Computed values

GeSi7 in R3m, no. 160, -1.5% biaxial strain in the (0001) plane; PBEsol (remark: doubtful: the gap is so narrow that the bands may be inverted); hole effective mass mh* harmonically averaged over directions 0.206 mₑ
TaNb3As2P2 in Cm, -1.6% uniaxial strain along [010]; PBE; E(ε) − E(0) 2.830 meV/atom; longitudinal stress in uniaxial tension (+) or compression (−) -3.366 GPa
ZnSn5O6 in Pmm2, no. 25, -2% uniaxial strain along [010]; r²SCAN+D3(BJ); E(ε) − E(0) 0.645 meV/atom; longitudinal stress in uniaxial tension (+) or compression (−) -0.572 GPa
SbAlP2 in P-4m2, no. 115, on the lattice of GaAlP2; PBEsol+SOC; density of states within about 0.2 eV of the Fermi energy 0.485 states/eV per atom; average Fermi velocity 5.943 10⁵ m/s
Cu2V6CO in P4/mmm, no. 123, +3% biaxial strain in the (001) plane; PBE; cell parameter a 4.043 Å; cell length c 7.666 Å; density 6.104 g/cm^3; average nearest-neighbor distance 2.131 Å; shortest O–neighbor distance in the first coordination shell 1.913 Å; first-shell O bond distance (max.) 2.022 Å
AlSn2 in I4/mmm, no. 139; PBE (remark: doubtful); average Fermi velocity 10.48 10⁵ m/s
MoZr2HfSi4 in Pmmm, no. 47, at 10 GPa; PBE; theoretical band gap 0.0 eV
InAlSb2 in Pmc21; r²SCAN+D3(BJ) (remark: doubtful: it includes the strain energy of another functional's geometry); ΔEf -0.2 eV atom⁻¹
VMoSe4 in P21/m; PBE+D3(BJ); ΔEf -0.6 eV atom⁻¹
Al2GaP2As in P3m1; HSE06@PBE; theoretical minimum direct band gap 2.341 eV
rock-salt mercury(II) telluride in Fm-3m, no. 225; PBEsol (remark: doubtful); E − EWZ 50.36 meV/atom
SrPd5 in P6/mmm; LDA; cell parameter a 5.310 Å; cell length c 4.318 Å; density 9.762 g/cm^3; average nearest-neighbor distance 2.717 Å; vs observed: a = 5.411, c = 4.416 Å (Cu5Ca type, X-ray diffraction), density = 9.266 g/cm³ (Cu5Ca type)
Cu2InGaO4 in P-3m1; r²SCAN; electron band mass 0.48 mₑ
Al2Ga2PAs3 in P-4m2, no. 115, +0.5% biaxial strain in the (001) plane; GW (G₀W₀@PBE); theoretical minimum direct band gap 1.835 eV
ScOs2 in P63/mmc, +1.5% uniaxial strain along [1-100]; PET-OMat-S (machine-learned potential); volume 17 A^3/atom
AlB2As3 in P-6m2, no. 187, at 2 GPa; PBE+D3(BJ); change in cell volume -4.033 %